Calculated properties

At the r²SCAN level, Ba₂PtSi₃ (barium platinum silicide) in Pmm2 shows a states at Fermi level with spin-orbit coupling of 0.51 per eV per atom.